{"formula": "rutile titanium dioxide", "sg": "P4_2/mnm", "case": "Ni replacing Ti, charge -1, spin 1/2, about C2h symmetry, nucleus: Ni with 6 O at 1.91 to 2.05 Å, part of the defect and with the most spin", "xc": "HSE06", "remark": "transition-metal guests' couplings missed their lab check; much of the isotropic part may be the PAW potential's error; the orbital term is left out, and may be large", "⁶¹Ni principal hyperfine coupling constant of smallest magnitude [MHz]": -96.1, "⁶¹Ni A-tensor principal value (middle by magnitude) [MHz]": 106, "largest-magnitude principal value of the ⁶¹Ni hyperfine tensor [MHz]": 133, "core spin-polarization part of the ⁶¹Ni Fermi contact interaction [MHz]": 96.7}